PBEsol predicts that Ca2Mg3In2 (P-1, #2) has an average volume per atom of 26.5 Å3/atom.